magnesium cadmium lead oxide Mg5CdPb6O12 (I4mm) by rVV10 (remark: doubtful: the cell and its end members may not have kept one structure) -> energy relative to the composition-weighted average of CdPbO2 and MgPbO2 in their P4mm forms 22.46 meV/atom